First-principles data

Task: estimate the r²SCAN+SOC result for positive charge carriers (holes) in Al11O15N (space group P1).
Answer: thermopower S with 1e+18 carriers/cm³ at room temperature 715 uV/K, thermopower S with 1e+19 carriers/cm³ at room temperature 517 uV/K, thermopower S with 1e+20 carriers/cm³ at room temperature 319 uV/K and thermopower S with 1e+21 carriers/cm³ at room temperature 128 uV/K

Task: estimate the r²SCAN+rVV10 result for technetium trichloride (space group R-3m) (remark: without LO-TO splitting).
Answer: maximum zone-center phonon frequency (no LO-TO splitting) 394 cm⁻¹